r2SCAN+rVV10 run on K2LiSbBr6 in R-3 finished: calculated least direct gap = 3.12 eV, calculated band gap with spin-orbit coupling = 2.76 eV
r2SCAN+rVV10 run on RbInSnCl6 in P312 finished: electrons per atom (filled shells, Rb 4p) = 6.0, band centre from the valence band top (filled shells, Rb 4p) = -9.52 eV, electrons per atom (filled shells, In 5s) = 0.8, band centre from the valence band top (filled shells, In 5s) = -7.05 eV, electrons per atom (filled shells, In 5p) = 1.4, electrons per atom (filled shells, Sn 5s) = 2.0